SrBa2As2 (space group P21/c); DFT-r2SCAN; r2SCAN band gap without spin-orbit coupling 1.66 eV
Sn3Lu5 (space group P63/mcm); DFT-r2SCAN; per-atom electron population of the occupied Lu(5d) states 2.1; Lu 5d-band center vs. EF (occupied states) -2.09 eV; per-atom electron population of the occupied Lu(4f) states 14; Lu 4f-band center vs. EF (occupied states) -5.32 eV; per-atom electron population of the occupied Sn(5s) states 1.3; Sn 5s-band center vs. EF (occupied states) -7.83 eV
GaZnAu2 (space group C2/c); DFT-r2SCAN; ΔHf -0.2 eV atom⁻¹
Sn4AlAu3Sr2 (space group P-4m2), Mössbauer hyperfine parameters of 119Sn; DFT-r2SCAN; ⟨δ⟩ relative to CaSnO3 or SnO2 1.96 mm/s
AuAgLa2Ge2 (space group P-6m2); DFT-HSE06; computed E_gap with SO coupling 0.00 eV
AlAg2GeSe4 (space group I-4); r²SCAN+rVV10; principal component of the electric field gradient at the aluminum site 0.23 ×10²¹ V/m²; Al-site field-gradient asymmetry parameter 0.00; magnitude of the Al quadrupole coupling constant 0.802 MHz; highest ν_NQR(Al) 0.241 MHz; principal component of the electric field gradient at the germanium site -0.53 ×10²¹ V/m²; Ge-site field-gradient asymmetry parameter 0.00
Ti4C2BiAs (space group P-6m2); DFT-r2SCAN; DOS at the Fermi level 0.51 per eV per atom
MgGaAl14 (space group Amm2); DFT-r2SCAN; mean atoms-in-molecules (AIM) charge on Mg 1.56 e; mean atoms-in-molecules (AIM) charge on Ga -0.99 e; mean atoms-in-molecules (AIM) charge on Al -0.04 e
Sm2ZrS5 (space group Pnma); DFT-r2SCAN; mh* (∥ c) 0.48 mₑ; b-axis hole mass mh,b 0.73 mₑ; effective mass of holes in the a direction 0.98 mₑ
La4P3Te (space group P63/mmc); r²SCAN+rVV10; per-atom electron population of the occupied La(5d) states 2.0; per-atom electron population of the occupied La(4f) states 0.2; La 4f-band center vs. EF (occupied states) -2.26 eV; per-atom electron population of the occupied P(3p) states 3.8; P 3p-band center vs. EF (occupied states) -2.42 eV; per-atom electron population of the occupied Te(5s) states 1.6
Ga2ZnAu8 (space group P-1); DFT-r2SCAN; rigidity modulus 22.5 GPa; elastic modulus (E) 63.6 GPa; ν 0.41; density 15.5 g cm⁻³; bulk modulus 119 GPa; AU 2.2
lanthanum disulphide (space group Pnma); r²SCAN shifted to the HSE06 gap; long-wavelength refractive index 2.70; optical dielectric constant 7.27; refractive index at 589 nm 2.93; Δn(λ → ∞) 0.239; refractive-index anisotropy at 589 nm 0.373; energy at which direct absorption first reaches 1 per micrometre 2.81 eV